| crystal | system | theory | remark | surface stress f along the 5.03 Å cell axis (f > 0 for tension) [N/m] | diagonal component of the surface stress tensor perpendicular to the 5.03 Å lattice vector (tension taken as positive) [N/m] | absolute off-diagonal component of the surface stress tensor, with one axis along the 5.03 Å cell edge [N/m] |
|---|---|---|---|---|---|---|
| a free-standing (010) film of 4 cation layers cut from non-polar orthorhombic (Pbcn) ZrO2 | indexed on a 5.0 × 5.6 × 5.2 Å cell, bare | r2SCAN+rVV10 | not checked against measurements; the Pbcn crystal isn't quite a minimum; it may have no barrier to the lower form; only metastable | -0.19 | -5.69 | 0.00 |